r²SCAN+rVV10, against HSE06's band edges run on Lu₃RhO₆ (#148), Ca replacing Lu finished: defect's acceptor level, above the valence-band top = 0.93 eV, defect's deepest level, from the nearer band edge = 0.93 eV